First-principles data

formula; symmetry; case; functional; strain normal to the (0001) plane [%]
RuNi2AgAl4; R-3m, rhombohedral; +1.2% biaxial strain in the (0001) plane; PBE; -0.912
RhPd; R-3m, rhombohedral; +0.75% biaxial strain in the (0001) plane; PBEsol; -0.551